Calculations on Cd₂Ge₂As₃P (No. 5) with r2SCAN yield an average distance between P and its 4 nearest neighbours of 2.459 Å and an average distance between As and its 4 nearest neighbours of 2.544 Å. Calculations on TaV₅Se₄ (No. 65) with rVV10 yield a bulk modulus of 71 GPa. With PBEsol, we obtain for AcTlTe₂ (No. 166) an average volume per atom of 38.4 Å³/atom. With r2SCAN, we obtain for In₂GaAl₂Sb₅ (No. 160) a unit cell dimension a of 4.467 Å, a lattice constant c of 54.81 Å, a crystallographic density Dx of 5.060 g cm⁻³, a ⟨dNN⟩ of 2.708 Å, a shortest Ga nearest-neighbour distance of 2.666 Å and a longest center-to-vertex distance in the Ga coordination polyhedron of 2.713 Å. With PBEsol+D3, we obtain for δ-GaSe (P63mc) (+2% uniaxial strain along [11-20], other dimensions held) a total energy per atom referenced to zero strain of 2.552 meV atom⁻¹ and a uniaxial stress (+ tensile, − compressive) of 1.859 GPa. Calculations on In2GaAsBi2 (I-4m2) with LDA yield a DOS within ~0.2 eV of EF of 0.110 states/eV per atom, an arithmetic mean of the Voigt and Reuss shear moduli of 21.41 GPa, a modulus of elasticity (Hill average) of 55.82 GPa, a C11 of 78.82 GPa, a C12 of 25.86 GPa and a C13 of 37.26 GPa. With r2SCAN, we obtain for Tl2VF6 (Fm-3m) (-0.8% uniaxial strain along [111]) a spin polarisation in the vicinity of the Fermi level of 100 % and a uniaxial stress (+ tensile, − compressive) of -0.183 GPa. With PBEsol, we obtain for Ca₂AlF₈ (No. 12) (+1.5% shear strain between [100] and [010]) (remark: without LO-TO splitting) a maximum zone-center phonon frequency (no LO-TO splitting) of 604 cm⁻¹. Calculations on Ca2SnGeSe4 (P2/m) with r2SCAN yield a unit cell dimension a of 7.237 Å, a b of 4.174 Å, a lattice constant c of 7.278 Å, a crystallographic density Dx of 4.702 g cm⁻³, a ⟨dNN⟩ of 2.940 Å and a lattice angle β of the conventional cell of 109.3 °. With PBEsol, we obtain for Ag₂P₂O₇ (No. 12) a ΔHf of -1.45 eV per atom. With LDA, we obtain for bismuth oxytelluride (No. 139) a DOS within ~0.2 eV of EF of 0.056 states/eV per atom. Calculations on Ba3P2O2Se6 (P-3m1) (-0.75% biaxial strain in the (0001) plane) with r2SCAN yield a unit cell dimension a of 7.221 Å, a lattice constant c of 8.013 Å, a crystallographic density Dx of 4.496 g cm⁻³, a ⟨dNN⟩ of 2.139 Å, a shortest O nearest-neighbour distance of 1.515 Å and a longest center-to-vertex distance in the O coordination polyhedron of 1.515 Å. With PBEsol, we obtain for Cu2C (Fm-3m) (remark: without LO-TO splitting) a maximum zone-center phonon frequency (no LO-TO splitting) of 354 cm⁻¹. With HSE06+D3(BJ), we obtain for ZrVBr6 (P-31m) (at 1.5 GPa) an average volume per atom of 26.8 Å³/atom. With optB88-vdW, we obtain for TaZn3 (P-6m2) a calculated band gap of 0.00 eV. With r2SCAN, we obtain for ZnPb2Br5Cl (Cm) a calculated lowest direct band-gap energy E_dir of 3.569 eV.